Calculated properties

DFT (r2SCAN) gives intermetallic PdCuAl$_{3}$ (P3m1, trigonal) a real part of the dielectric constant at a wavelength of 633 nm of 6.1 and an imaginary permittivity ε″ at 633 nm of 18.
DFT (r2SCAN) predicts that intermetallic La$_{5}$Ru$_{2}$Pt (I4/mcm, tetragonal) has a real part of the dielectric constant at a wavelength of 633 nm of -4.8 and an imaginary permittivity ε″ at 633 nm of 24.
DFT (r2SCAN) predicts that intermetallic Sc$_{5}$Mg$_{2}$Pd$_{2}$Pt (P4/mbm, tetragonal) has a real part of the dielectric constant at a wavelength of 633 nm of -5.0 and an imaginary permittivity ε″ at 633 nm of 18.
DFT (r2SCAN) gives GaBaAsF (P4/nmm, tetragonal) a real part of the dielectric constant at a wavelength of 633 nm of 8.2 and an imaginary permittivity ε″ at 633 nm of 7.7.